the dissociation step *CoH(PF2)(PF3) → *CoH(PF3) + *PF2 on the (110) facet of CoAl terminated by both Al and Co was studied in rev-vdW-DF2, where its transition-state Co–P bond length for the bond being broken equals 3.69 Å, its magnitude of the TS imaginary frequency with the slab atoms held fixed equals 70 1/cm, its q_Bader(ads) at the TS equals -0.97 e and its ZPE correction to the forward barrier equals -0.04 eV.

CoH(PF3)4* → CoH(PF3)3* + PF3* on Si-terminated CoSi2(111) was studied in rev-vdW-DF2, where its transition-state Co–P bond length for the bond being broken equals 3.57 Å, its magnitude of the TS imaginary frequency with the slab atoms held fixed equals 36 1/cm, its q_Bader(ads) at the TS equals -0.35 e and its ZPE correction to the forward barrier equals -0.09 eV.